Computed values

CuAu-ordered AlGaAs2 by r²SCAN+D4 -> atomic volume 22.6 Å³ per atom
TiVSi4 (space group Amm2), -2.4% biaxial strain in the (010) plane by PBEsol -> atomic volume 12.9 Å³ per atom
ZrTiO4 (space group P-4m2), at 10 GPa by rSCAN -> atomic volume 10.0 Å³ per atom
PtPd5Si3 (space group Amm2), +1.5% uniaxial strain along [001] by SevenNet-0 (machine-learned potential) -> atomic volume 14.7 Å³ per atom